First-principles data

1. amorphous In-Ga-O with In:Ga = 2:1, Ga atom (bonded to 4 O at 1.84 to 1.92 Å), no defects, quench #2: r2SCAN meta-GGA (remark: such values missed their lab check; a learned potential made the glass) ⁷¹Ga quadrupolar coupling constant C_Q 13.6 MHz, EFG asymmetry parameter η 0.44
2. am-Ga2O3, Ga atom (bonded to 4 O; 3.56 Å from the defect) at interstitial H (charge +1; as a hydroxyl; nearest metals Ga at 2.5 Å, Ga at 2.7 Å, Ga at 2.8 Å, Ga at 2.8 Å and Ga at 2.8 Å): r2SCAN meta-GGA (remark: such values missed their lab check; a learned potential made the glass) ⁷¹Ga quadrupolar coupling constant C_Q -11.7 MHz, EFG asymmetry parameter η 0.67
3. amorphous In-Ga-Zn oxide (In:Ga:Zn = 1:3:6), Ga atom (bonded to 5 O; to 4 O without the defect; 2.49 Å from the defect) at interstitial H (charge -1; as a hydroxyl; nearest metals Zn at 2.5 Å, Ga at 2.5 Å, In at 2.6 Å, Zn at 2.6 Å and Zn at 2.9 Å): HSE06 on r2SCAN geometries (remark: such values missed their lab check; a learned potential made the glass; metals trap two of the electrons, and in HSE06 such forms are almost never as stable as charge +1; includes a lasting rearrangement of the glass) ⁷¹Ga quadrupolar coupling constant C_Q 6.5 MHz
4. amorphous In-Ga-O with In:Ga = 1:1, Ga atom (bonded to 4 O; 3.17 Å from the defect) at interstitial H (charge -1; as H on metal; nearest metals In at 1.8 Å, Ga at 2.3 Å, Ga at 2.9 Å, In at 3.0 Å and Ga at 3.2 Å): r2SCAN meta-GGA (remark: such values missed their lab check; a learned potential made the glass; usually not the lowest form at this charge) ⁷¹Ga quadrupolar coupling constant C_Q -8.8 MHz, EFG asymmetry parameter η 0.43
5. amorphous In-Ga-Zn oxide (In:Ga:Zn = 1:3:2), Ga atom (bonded to 5 O; 3.74 Å from the defect) at an O vacancy (charge +2; the missing O was bonded to 3 Ga; nearest metals Ga at 1.9 Å, Ga at 1.9 Å, Ga at 2.4 Å, Zn at 2.7 Å and Zn at 3.1 Å): HSE06 on r2SCAN geometries (remark: such values missed their lab check; a learned potential made the glass) ⁷¹Ga quadrupolar coupling constant C_Q 13.2 MHz
6. amorphous Ga-Zn-O with Ga:Zn = 1:1, Ga atom (bonded to 4 O; 2.66 Å from the defect) at an O vacancy (charge 0; the missing O was bonded to 3 Ga; nearest metals Ga at 1.5 Å, Ga at 1.7 Å, Ga at 2.7 Å, Zn at 3.1 Å and Zn at 3.2 Å): r2SCAN meta-GGA (remark: such values missed their lab check; a learned potential made the glass) ⁷¹Ga quadrupolar coupling constant C_Q 20.2 MHz, EFG asymmetry parameter η 0.52
7. underdense amorphous InGaZnO4 of density 5.53 g/cm³, Ga atom (bonded to 4 O; 3.61 Å from the defect) at interstitial H (charge -1; as a hydroxyl; nearest metals Ga at 2.4 Å, Zn at 2.5 Å, Zn at 2.5 Å, Zn at 2.9 Å and Ga at 3.1 Å): HSE06 on r2SCAN geometries (remark: such values missed their lab check; a learned potential made the glass; it may ionize in a larger cell; metals trap two of the electrons, and in HSE06 such forms are almost never as stable as charge +1; includes a lasting rearrangement of the glass) ⁷¹Ga quadrupolar coupling constant C_Q 7.7 MHz
8. amorphous In-Ga-O with In:Ga = 1:2, Ga atom (bonded to 4 O; 3.43 Å from the defect) at an O vacancy (charge 0; the missing O was bonded to 1 In and 2 Ga; nearest metals Ga at 1.4 Å, Ga at 2.0 Å, In at 2.1 Å, Ga at 3.4 Å and Ga at 3.4 Å): HSE06 on r2SCAN geometries (remark: such values missed their lab check; a learned potential made the glass) ⁷¹Ga quadrupolar coupling constant C_Q -17.0 MHz
9. amorphous InGaZnO_x (In/Ga/Zn molar ratio 1/4/1), Ga atom (bonded to 4 O; 3.35 Å from the defect) at interstitial H (charge -1; as H on metal; nearest metals Ga at 1.6 Å, Ga at 2.2 Å, Ga at 3.2 Å, Ga at 3.3 Å and In at 3.4 Å): HSE06 on r2SCAN geometries (remark: such values missed their lab check; a learned potential made the glass; usually not the lowest form at this charge; includes a lasting rearrangement of the glass; the sign means little, as η is near 1) ⁷¹Ga quadrupolar coupling constant C_Q 8.1 MHz
10. amorphous InGaZnO_x (In/Ga/Zn molar ratio 2/1/2), Ga atom (bonded to 4 O at 1.79 to 1.91 Å), no defects, quench #3: r2SCAN with semicore states (remark: such values missed their lab check; a learned potential made the glass) ⁷¹Ga quadrupolar coupling constant C_Q -27.4 MHz
11. amorphous InGaZnO_x (In/Ga/Zn molar ratio 2/2/1), Ga atom (bonded to 4 O at 1.80 to 1.89 Å), no defects, quench #8: r2SCAN with semicore states (remark: such values missed their lab check; a learned potential made the glass) ⁷¹Ga quadrupolar coupling constant C_Q 21.7 MHz
12. amorphous InGaZnO_x (In/Ga/Zn molar ratio 1/2/1), Ga atom (bonded to 4 O; 3.16 Å from the defect) at an O vacancy (charge +2; the missing O was bonded to 2 In and 1 Ga; nearest metals In at 2.4 Å, Ga at 2.6 Å, Ga at 2.8 Å, In at 3.0 Å and Ga at 3.2 Å): r2SCAN meta-GGA (remark: such values missed their lab check; a learned potential made the glass) ⁷¹Ga quadrupolar coupling constant C_Q -9.4 MHz, EFG asymmetry parameter η 0.80